Computed values

[r²SCAN with HSE06 band edges] SnGe3O8 (Immm), interstitial O: unpaired electrons (charge +1) = 1, unpaired electrons (charge 0) = 0.00, unpaired electrons (charge -2) = 0.00
[r²SCAN with HSE06 band edges] Mo2InBi3O12 (C2/c), H in an interstitial position (H_i): unpaired electrons (charge +1) = 0.00, unpaired electrons (charge 0) = 1, unpaired electrons (charge -1) = 0.00
[r²SCAN+rVV10 with HSE06 band edges] Ca2SrTe3 (Immm), interstitial Te (Te_i): unpaired electrons (charge +1) = 1, unpaired electrons (charge 0) = 0.00
[r²SCAN with HSE06 band edges] MoO3 (Pna21), O vacancy (V_O), crystallographic site 4a located at 0.2, 0.29, 0.46 (remark: further charges may be stable): unpaired electrons (charge +2) = 0.00, unpaired electrons (charge +1) = 1
[r²SCAN with HSE06 band edges] orthorhombic perovskite ScLaO3, Sc-site Zr (Zr_Sc) (remark: further charges may be stable): unpaired electrons (charge +1) = 0.00, unpaired electrons (charge 0) = 1
[r²SCAN with HSE06 band edges] BiSrO2Br (Cmcm), Bi vacancy (V_Bi): unpaired electrons (charge +2) = 1, unpaired electrons (charge +1) = 0.00, unpaired electrons (charge 0) = 1, unpaired electrons (charge -1) = 0.00, unpaired electrons (charge -2) = 1, unpaired electrons (charge -3) = 0.00
[r²SCAN+rVV10 with HSE06 band edges] C4H2Cl2N4O2 (C2/c), S on O's site, site 8f at 0.02 0.16 0.08 (remark: further charges may be stable): unpaired electrons (charge +1) = 1, unpaired electrons (charge 0) = 0.00
[r²SCAN with HSE06 band edges] huntite-type NdGa3B4O12, Ga-site Co (Co_Ga): unpaired electrons (charge +1) = 1, unpaired electrons (charge 0) = 0.00, unpaired electrons (charge -1) = 3, unpaired electrons (charge -2) = 2
[r²SCAN with HSE06 band edges] Al7GaO12 (R-3), Ga-site Si (Si_Ga): unpaired electrons (charge +1) = 0.00, unpaired electrons (charge 0) = 1, unpaired electrons (charge -1) = 0.00
[r²SCAN+rVV10 with HSE06 band edges] Cs2O2 (Immm), O-site F (F_O) (remark: further charges may be stable): unpaired electrons (charge 0) = 1, unpaired electrons (charge -1) = 0.00
[r²SCAN+rVV10 with HSE06 band edges] zincblende InP (F-43m), In-site Co (Co_In) (remark: further charges may be stable): unpaired electrons (charge +2) = 0.00, unpaired electrons (charge 0) = 2, unpaired electrons (charge -1) = 3
[r²SCAN with HSE06 band edges] beta-Si3N4 (P63/m), Fe on Si's site: unpaired electrons (charge +1) = 1, unpaired electrons (charge 0) = 4, unpaired electrons (charge -1) = 5, unpaired electrons (charge -2) = 4
[r²SCAN with HSE06 band edges] Sr2Ge3O8 (C2/m), Ge-site Sb (Sb_Ge), Wyckoff position 4h (0, 0.26, 0.5): unpaired electrons (charge +1) = 0.00, unpaired electrons (charge 0) = 1, unpaired electrons (charge -1) = 0.00
[r²SCAN with HSE06 band edges] HfO2 (Pca21), N on O's site, site 4a at 0.13 0.43 0.36 (remark: further charges may be stable): unpaired electrons (charge +3) = 0.00, unpaired electrons (charge +2) = 1, unpaired electrons (charge 0) = 1, unpaired electrons (charge -1) = 0.00
[r²SCAN with HSE06 band edges] Sn2BeMgP4 (I-4), Be vacancy (V_Be): unpaired electrons (charge +2) = 0.00, unpaired electrons (charge +1) = 1, unpaired electrons (charge 0) = 0.00, unpaired electrons (charge -2) = 0.00
[r²SCAN+rVV10 with HSE06 band edges] ZnCdTe2 (P3m1), Zn-site Fe (Fe_Zn): unpaired electrons (charge +1) = 5, unpaired electrons (charge 0) = 4, unpaired electrons (charge -1) = 3
[r²SCAN with HSE06 band edges] Zn2Sr2O2SeS (P3m1), Se-site N (N_Se) (remark: further charges may be stable): unpaired electrons (charge 0) = 1, unpaired electrons (charge -1) = 0.00
[r²SCAN+rVV10 with HSE06 band edges] GeAsS (Pnna), S-site P (P_S): unpaired electrons (charge +1) = 0.00, unpaired electrons (charge 0) = 1, unpaired electrons (charge -1) = 0.00
[r²SCAN with HSE06 band edges] AgAlO2 (P63/mmc), Eu on Ag's site (remark: further charges may be stable): unpaired electrons (charge +2) = 6, unpaired electrons (charge +1) = 7, unpaired electrons (charge 0) = 8
[r²SCAN with HSE06 band edges] AlCuTeS (Cc), Al-site Si (Si_Al): unpaired electrons (charge +1) = 0.00, unpaired electrons (charge 0) = 1, unpaired electrons (charge -1) = 0.00
[r²SCAN with HSE06 band edges] TiScSbO6 (P-31c), H in an interstitial position (H_i) (remark: further charges may be stable): unpaired electrons (charge +1) = 0.00, unpaired electrons (charge 0) = 1
[r²SCAN+rVV10 with HSE06 band edges] InBiBa2S5 (Cmc21), In-site Co (Co_In) (remark: further charges may be stable): unpaired electrons (charge 0) = 4, unpaired electrons (charge -1) = 3
[r²SCAN with HSE06 band edges] cubic perovskite CaCsF3, F-site S (S_F) (remark: further charges may be stable): unpaired electrons (charge +3) = 0.00, unpaired electrons (charge +2) = 1, unpaired electrons (charge +1) = 0.00, unpaired electrons (charge 0) = 1, unpaired electrons (charge -1) = 0.00
[r²SCAN with HSE06 band edges] Ba2BO3Br (P-3m1), B vacancy (V_B): unpaired electrons (charge +2) = 1, unpaired electrons (charge +1) = 0.00, unpaired electrons (charge 0) = 1, unpaired electrons (charge -1) = 0.00, unpaired electrons (charge -2) = 1, unpaired electrons (charge -3) = 0.00